Computed values

r2SCAN run on cubic HfC in Fm3̄m, In impurity, chemical-potential range limited by precipitation of the pure elements or by vacancies forming spontaneously, without other compounds as competing phases (remark: this method missed its lab check; this route is in doubt) finished: equilibrium E_a for Hf-vacancy-assisted diffusion from the ground-state site, Hf-rich = 11.93 eV, equilibrium activation energy for diffusion by the Hf vacancy mechanism, relative to its most stable site (C-rich limit) = 10.45 eV